With PBE+D3(BJ), we obtain for a neutral vacancy on the P sublattice (V_P) in zinc-blende GaP in F-43m (32-atom supercell) (remark: doubtful) a net spin magnetic moment per cell of 0.000 μB and a largest atomic spin magnetic moment of 0.000 μB.
With PBE, we obtain for a Hg dopant on an Al site (Hg_Al) in tetragonal cesium aluminum oxide (CsAlO2) in I4_1/amd (doped at 1 in 8, biaxially strained by -1% in the (001) plane) a net spin magnetic moment per cell of 1 μB and a largest atomic spin magnetic moment of 0.162 μB.